First-principles data

DFT-PBE gives VZn₃ (space group Pm3̄m, cubic) (under biaxial strain of -4.5% in the (001) plane) a density ρ of 7.733 g/cm3, an average nearest-neighbor distance ⟨dNN⟩ of 2.582 angstrom, a shortest V–neighbor distance in the first coordination shell of 2.582 angstrom, a maximum distance from V to its first-shell neighbors of 2.700 angstrom and a lattice strain perpendicular to the (001) planes of 4.017 %. In the lab, As (grey, R-3m) shows a density of 5.73 g/cm³ (293 K). DFT-r2SCAN predicts that simple cubic As has a density ρ of 6.271 g/cm3, an average nearest-neighbor distance ⟨dNN⟩ of 2.707 angstrom, a cell length a of 2.707 angstrom and a mean bond length between the As site and its 6 nearest neighbours of 2.707 angstrom.